Computed values

PBEsol+D3(BJ) run on Al5As4Bi (I-4) finished: theoretical band-gap energy = 1.21 eV